Computed values

Compound, Space group, Case, Method, Result
monoclinic CuGeSiP3, Cm, T = 600 K, r²SCAN, κ_ph ∥ a 12 W m-1 K-1; κ_ph ∥ b 15 W m-1 K-1; c-axis lattice thermal conductivity 10 W m-1 K-1
HfP2S6, R3, at 600 K, r²SCAN+rVV10, κ_ph ∥ a 3.5 W m-1 K-1; κ_ph ∥ b 3.5 W m-1 K-1; c-axis lattice thermal conductivity 0.77 W m-1 K-1
monoclinic LiLuW2O8, P2/c, T = 600 K, r²SCAN, phonon thermal conductivity 1.6 W m-1 K-1; lattice thermal conductivity κ_l in the absence of isotopic disorder 1.6 W m-1 K-1; lattice thermal conductivity at a grain size of 100 nm 1.5 W m-1 K-1; lattice contribution to the thermal diffusivity 0.49 mm²/s; C_V/V 3.18 MJ/(m³ K); specific-heat-weighted anharmonic phonon linewidth in percent of frequency 7.0
tetragonal CuGaGeS4, I-4, T = 300 K, r²SCAN, phonon thermal conductivity 11 W m-1 K-1; lattice thermal conductivity κ_l in the absence of isotopic disorder 11 W m-1 K-1; lattice thermal conductivity at a grain size of 100 nm 4.5 W m-1 K-1; lattice contribution to the thermal diffusivity 5.9 mm²/s; C_V/V 1.83 MJ/(m³ K); specific-heat-weighted anharmonic phonon linewidth in percent of frequency 1.2
orthorhombic Sr2ScGaSe5, Cmc2_1, T = 300 K, r²SCAN+rVV10, phonon thermal conductivity 2.1 W m-1 K-1; lattice thermal conductivity κ_l in the absence of isotopic disorder 2.1 W m-1 K-1; lattice thermal conductivity at a grain size of 100 nm 1.6 W m-1 K-1; lattice contribution to the thermal diffusivity 1.4 mm²/s; C_V/V 1.55 MJ/(m³ K); specific-heat-weighted anharmonic phonon linewidth in percent of frequency 1.6
alpha-Na3AlH6, -, T = 300 K, r²SCAN, phonon thermal conductivity 2.3 W m-1 K-1; lattice thermal conductivity κ_l in the absence of isotopic disorder 2.3 W m-1 K-1; lattice thermal conductivity at a grain size of 100 nm 1.9 W m-1 K-1; lattice contribution to the thermal diffusivity 1.2 mm²/s; C_V/V 2.00 MJ/(m³ K); specific-heat-weighted anharmonic phonon linewidth in percent of frequency 5.8
orthorhombic Y3MnO6, Cmc2_1, T = 600 K, r²SCAN+U, κ_ph ∥ a 2.0 W m-1 K-1; κ_ph ∥ b 1.8 W m-1 K-1; c-axis lattice thermal conductivity 2.6 W m-1 K-1
monoclinic SnTeSe4, C2/m, T = 300 K, r²SCAN+rVV10, phonon thermal conductivity 3.8 W m-1 K-1; lattice thermal conductivity κ_l in the absence of isotopic disorder 3.9 W m-1 K-1; lattice thermal conductivity at a grain size of 100 nm 2.6 W m-1 K-1; lattice contribution to the thermal diffusivity 2.6 mm²/s; C_V/V 1.48 MJ/(m³ K); specific-heat-weighted anharmonic phonon linewidth in percent of frequency 2.9